{"formula": "ScPt₆Sn", "sg": "P4/mmm, #123", "xc": "r2SCAN", "density [g/cm3]": 17.28, "energy above the convex hull of competing phases [meV/atom]": -3, "atomisation energy per atom [eV/atom]": 5.94, "DOS at the Fermi level [per eV per atom]": 0.52}
{"formula": "MgHfAl₄", "sg": "F4̄3m, #216", "xc": "r2SCAN", "volume per atom [Å³ per atom]": 17.6}
{"formula": "TiTe3", "sg": "P21/m", "xc": "r²SCAN+rVV10", "magnetic moment [μB/atom]": 0.00}
{"formula": "Be₂GeSiN₄", "sg": "Pc, #7", "xc": "r²SCAN+rVV10", "volume per atom [Å³ per atom]": 8.7}
{"formula": "BaCdAsH", "sg": "P4/nmm, #129", "xc": "r²SCAN+rVV10", "magnetic moment [μB/atom]": 0.00}
{"formula": "Ni2V4O9", "sg": "P1", "xc": "r²SCAN+U", "maximum on-site magnetic moment [Bohr magnetons]": 1.66, "magnetization [T]": 0.16, "energy gain of the FM state over the most stable alternative spin configuration [meV per magnetic atom]": -20}
{"formula": "ordered Ta₀.₅Nb₀.₅O₂", "sg": "C2/m, #12", "xc": "r2SCAN", "κL along the highest-κ direction at 300 K (r2SCAN, BTE) [W/mK]": 14.81}
{"formula": "Sc₃NiSn₂", "sg": "Pnma, #62", "xc": "r²SCAN+rVV10", "width of the spectral range with hyperbolic behavior [eV]": 0.00, "chroma C*": 2, "L* colour parameter": 74, "a* value": 1, "b* value": 2, "smallest principal plasma frequency ħω_p [eV]": 1.07}
{"formula": "Sr₂CaRh", "sg": "Pnma, #62", "xc": "r²SCAN+rVV10", "magnetic moment [μB/atom]": 0.00}
{"formula": "Mg₃SeS₂", "sg": "C2/c, #15", "xc": "r2SCAN", "formation energy per atom [eV/atom]": -1.60}
{"formula": "Sr₅Bi₂Sb₂", "sg": "Cmce, #64", "case": "(100) slab", "xc": "r2SCAN", "surface energy per unit area [J m-2]": 0.55}
{"formula": "Er₂Mo₂Si₂C", "sg": "C2/m, #12", "xc": "r2SCAN", "incompressibility [GPa]": 151}
{"formula": "LaCrO3", "sg": "Pnma", "xc": "r²SCAN+U", "thermal-conductivity-weighted median phonon mean free path Λ50 at 600 K (Boltzmann transport, r2SCAN with Hubbard U) [nm]": 21.3, "relative weight of four-phonon processes in the scattering of heat-conducting phonons at 600 K (r2SCAN+U Boltzmann transport) [%]": 12.9}
{"formula": "Sc₅TiN₆", "sg": "C2/m, #12", "xc": "r2SCAN", "rigidity modulus [GPa]": 178, "modulus of elasticity [GPa]": 423}
{"formula": "BiScO3", "sg": "C2/c", "xc": "r2SCAN", "magnetic moment [μB/atom]": 0.00}
{"formula": "AgCdInS₃", "sg": "Cc, #9", "xc": "r²SCAN+rVV10", "volume per atom [Å³ per atom]": 24.5}
{"formula": "Pt3In7", "sg": "Im-3m", "xc": "PBEsol", "magnetic moment [μB/atom]": 0.00}
{"formula": "HfZrTi₂Sb₂", "sg": "I4mm, #107", "case": "(112) slab", "xc": "PBEsol", "surface energy per unit area [J m-2]": 1.50}
{"formula": "ordered Mg₀.₆Hg₀.₄Se", "sg": "I4̄m2, #119", "case": "(100) slab", "xc": "r²SCAN+rVV10", "surface energy per unit area [J m-2]": 0.49}
{"formula": "Mn₂Co₄NiSiB₂", "sg": "P4/mbm, #127", "case": "(211) slab", "xc": "r2SCAN", "surface energy per unit area [J m-2]": 2.68}
{"formula": "LiNi4O8", "sg": "C2/m", "xc": "r²SCAN+U", "incompressibility [GPa]": 74}
{"formula": "ScAsO3", "sg": "R3m", "xc": "TASK", "computed min. direct gap minus Eg (TASK mGGA) [eV]": 0.15}
{"formula": "Ba2Ag2Te3", "sg": "C2/m", "case": "(10-1) surface", "xc": "r²SCAN+rVV10", "surface energy per unit area [J m-2]": 0.38}
{"formula": "ZnAl₂GeN₄", "sg": "I4̄2m, #121", "xc": "r²SCANh", "computed energy band gap [eV]": 4.19}